Calculated properties

compound & symmetry & system & theory & remark & result \\
\hline
cubic Rb₂PdF₆ & Fm3̄m, cubic & rubidium self-interstitial (Rbᵢ), growth conditions most conducive to defect formation & r2SCAN with HSE06 band edges & further charges may be stable & formation energy (charge +1, Fermi level at VBM) -2.33 eV; formation energy (charge 0, Fermi level at VBM) 0.11 eV \\
trigonal TaCrGaC & P3̄m1, trigonal & - & r2SCAN+SOC & - & mL(Cr) with spins along the c direction -0.013 Bohr magnetons \\